First-principles data

1. trigonal MoVSSe3 (P3m1, no. 156), same cell size and shape as TaMoSSe3: rVV10 net magnetic moment 0.16 μB per atom
2. orthorhombic AlLuMgO4 (Imma, no. 74): DD-r2SCANH theoretical band gap 6.61 eV
3. In3Ga2P2Sb3 (R3m): SevenNet-l3i5 (machine-learned potential) lowest optical phonon at the zone centre (negative if imaginary) 25.98 cm⁻¹
4. Zr2SSeTe2 (P3m1), +1.6% uniaxial strain along [11-20], other dimensions held: HSE06+D3(BJ) theoretical band gap 0.00 eV